PET-OMat-S+D3(BJ) (machine-learned potential) predicts that a Rb-on-Sr substitution in rhombohedral MgSe2Sr (R-3m) (-1.5% biaxial strain in the (0001) plane (cubic {111}), 1 in 7 substituted) has a substitutional energy of 2.76 eV.
SevenNet-0 (machine-learned potential) gives a Pb-on-In substitution (next to 6 In and 6 Nb) in hexagonal CInNbTi (P-6m2) (1 out of 8) a substitutional energy of 0.68 eV.
rev-vdW-DF2 predicts that a Cu-on-Mg substitution (site 1 of 2) in monoclinic CdMg2O4Sn (Pm) (1 out of 8) has a substitutional energy of 4.21 eV.
PBEsol gives a Mn-on-Cu substitution in chalcopyrite CuGaSe2 (biaxial ε_∥ = -1.6% on (001), doping level 1/8) a substitutional energy of 1.06 eV.
MACE-MPA-0 (machine-learned potential) gives a Pb-on-Ta substitution in rhombohedral C2TaV (R-3m) (1 out of 7) a substitutional energy of 6.95 eV.
PBE gives Cd substituting for In in In (I4/mmm) (1 in 27) (remark: doubtful: it includes the strain energy of another functional's geometry) a substitutional energy of 0.08 eV.
r2SCAN+rVV10 predicts that a P-on-S substitution in 2H-S2W (1 out of 16) (remark: doubtful: it includes the strain energy of another functional's geometry) has a substitutional energy of 1.93 eV.
PET-OMat-S (machine-learned potential) predicts that a S-on-I substitution in a sheet of I2Zn (1 out of 24) has a substitutional energy of 1.29 eV.
SevenNet-0+D3(BJ) (machine-learned potential) gives Sr substituting for Na (13-fold site) in Na2BaSi4 (Ima2) (1 in 8) a substitutional energy of -1.26 eV.
PBE+D3(BJ) predicts that Bi substituting for Te (site 3 of 3) in Ga4Te3Se (P-3m1) (1 in 18) has a substitutional energy of 1.25 eV.
BLYP+D3(BJ) predicts that an In-on-Cd substitution (site 2 of 4) in trigonal Cd4Se3Te (P3m1) (1 out of 16) (remark: doubtful: it includes the strain energy of another functional's geometry) has a substitutional energy of 0.58 eV.
AM05 gives an In-on-Sn substitution in tetragonal Si5Sn (I-4m2) (1 out of 5) (remark: doubtful: it includes the strain energy of another functional's geometry) a substitutional energy of 0.71 eV.
PBE+D3(BJ) predicts that a Te-on-Sb substitution in tetragonal Al2PSb (P-4m2) (1 out of 8) (remark: doubtful) has a substitutional energy of -0.03 eV.
LDA predicts that an Al-on-Mo substitution in trigonal MoSTe3W (P3m1) (1 out of 4) (remark: doubtful: it includes the strain energy of another functional's geometry) has a substitutional energy of 1.85 eV.
PET-OMAD-S (machine-learned potential) predicts that a Se-on-S substitution (site 4 of 4) in 6R-S2Ta (1 out of 16) (remark: doubtful: it includes the strain energy of another functional's geometry) has a substitutional energy of 0.54 eV.
PBEsol gives a Se-on-C substitution in orthorhombic CNTaW (Pmm2) (1 out of 8) a substitutional energy of 3.67 eV.